Simulation summary

| Compound | Symmetry | Method | Calculated minimum vertical gap between the valence and conduction bands [eV] |
|---|---|---|---|
| Ba2LaSbO6 | C2/m | HSE | 5.83 |